Compound & Symmetry & Case & measured & Theory & Remark & Magnetic moment per atom [Bohr magnetons per atom] \\
\hline
ZnRhF6 & P3 & - & - & PBEsol & - & 0.1 \\
MnFe5CoNi & Immm & - & - & r2SCAN-L & - & 2.1 \\
Co5Al4Ge & P4/mmm & - & - & PBEsol & - & 0.1 \\
LaFeO3 & R-3c & spins parallel & LaFeO3 (orthorhombic perovskite, Pnma): saturation moment per atom = 0.0088 μB (single crystal, in a saturating field, weak ferromagnetic moment of canted antiferromagnet, bulk) & HSE06 & - & 1.0 \\
MnCo2In3 & P4/mmm & - & - & MS-B86bl & - & 0.8 \\
FeNi3Ag & Cmcm & - & - & r2SCAN & - & 1.0 \\
Co7Al & Fm-3m & +1.5% biaxial strain in the (001) plane & - & r2SCAN & - & 1.4 \\
VB2F8 & C2/m & - & - & HSE06+D3(BJ) & - & 0.3 \\
CsCoCl3 & P63/mmc & +0.75% biaxial strain in the (0001) plane & - & LDA & - & 0.6 \\
MnGa4 & Im-3m & sheared by +3% between the [110] and [001] axes & - & v2-sregTM & not the ground state & 0.2 \\
CsTiSe2 & C2/c & - & - & PBEsol & - & 0.2 \\
CoO2 & R-3m & - & - & rev-vdW-DF2 & - & 0.3 \\